{"compound": "Cr2Ru3Cu", "space_group": "P4/mmm", "method": "DFT-PBEsol", "density of states within about 0.2 eV of the Fermi level [states/eV per atom]": 1.242}
{"compound": "NiGe2", "space_group": "C2/m", "system": "+1.5% uniaxial strain along [100]", "method": "vdW-DF-C09", "density of states within about 0.2 eV of the Fermi level [states/eV per atom]": 0.339}
{"compound": "Co3N", "space_group": "P6322", "system": "+0.8% biaxial strain in the (10-10) plane", "method": "DFT-HSE06", "density of states within about 0.2 eV of the Fermi level [states/eV per atom]": 0.090, "spin polarisation near the Fermi level [%]": 40.89, "largest spin moment on one atom [μB]": 1.484}
{"compound": "trigonal CaYLi2Ga2", "space_group": "P-3m1", "method": "HSE12s", "density of states within about 0.2 eV of the Fermi level [states/eV per atom]": 0.520}
{"compound": "trigonal Pt2Al3", "space_group": "P-3m1", "system": "-1.2% uniaxial strain along [0001]", "method": "DFT (LDA)", "density of states within about 0.2 eV of the Fermi level [states/eV per atom]": 0.174, "energy relative to the unstrained cell [meV/atom]": 1.984, "uniaxial stress, positive in tension [GPa]": -3.397}
{"compound": "hexagonal Ti2InN", "space_group": "P63/mmc", "system": "-2.4% uniaxial strain along [1-100]", "method": "LAK", "density of states within about 0.2 eV of the Fermi level [states/eV per atom]": 0.486}
{"compound": "Mg4ZrAg5", "space_group": "P4/mmm", "method": "DFT (LDA)", "density of states within about 0.2 eV of the Fermi level [states/eV per atom]": 0.484}
{"compound": "monoclinic Ta5W2", "space_group": "C2/m", "system": "-1% biaxial strain in the (001) plane", "method": "DFT-HSE06", "density of states within about 0.2 eV of the Fermi level [states/eV per atom]": 0.705, "energy relative to the unstrained cell [meV/atom]": 4.325, "mean in-plane stress, positive in tension [GPa]": -4.050}
{"compound": "hexagonal CoB", "space_group": "P-6m2", "system": "on the lattice of RuB", "method": "SCAN", "density of states within about 0.2 eV of the Fermi level [states/eV per atom]": 0.487, "mean Fermi velocity [10⁵ m/s]": 4.632, "spin polarisation near the Fermi level [%]": -18.82, "largest spin moment on one atom [μB]": 1.181}
{"compound": "orthorhombic Co5Ni", "space_group": "Cmmm", "method": "DFT (LDA)", "density of states within about 0.2 eV of the Fermi level [states/eV per atom]": 1.137, "spin polarisation near the Fermi level [%]": -70.26, "largest spin moment on one atom [μB]": 1.628}
{"compound": "tetragonal BaLuCuNiO5", "space_group": "P4mm", "method": "DFT (LDA)", "density of states within about 0.2 eV of the Fermi level [states/eV per atom]": 0.391}
{"compound": "PdPt2NiGe2", "space_group": "P3m1", "system": "+3% uniaxial strain along [1-100]", "method": "OFR2", "density of states within about 0.2 eV of the Fermi level [states/eV per atom]": 0.396}
{"compound": "orthorhombic Rh5Al3", "space_group": "Cmmm", "system": "+1% biaxial strain in the (010) plane", "method": "DFT-PBEsol", "density of states within about 0.2 eV of the Fermi level [states/eV per atom]": 0.655, "energy relative to the unstrained cell [meV/atom]": 2.880, "mean in-plane stress, positive in tension [GPa]": 3.315}
{"compound": "tetragonal RuCuAl2", "space_group": "P4/mmm", "method": "optB86b-vdW+SOC", "density of states within about 0.2 eV of the Fermi level [states/eV per atom]": 0.300}
{"compound": "IrBiTe", "space_group": "Pmn21", "method": "DFT-PBEsol", "density of states within about 0.2 eV of the Fermi level [states/eV per atom]": 0.183, "shear modulus (Hill average) [GPa]": 59.30, "Young's modulus (Hill average) [GPa]": 152.2, "Poisson's ratio (Hill average)": 0.283, "longitudinal speed of sound in a polycrystal [km/s]": 4.023, "transverse speed of sound in a polycrystal [km/s]": 2.212}
{"compound": "CsCl-type ReAl", "system": "on the lattice of MnAl", "method": "LAK", "density of states within about 0.2 eV of the Fermi level [states/eV per atom]": 1.037, "mean Fermi velocity [10⁵ m/s]": 5.611}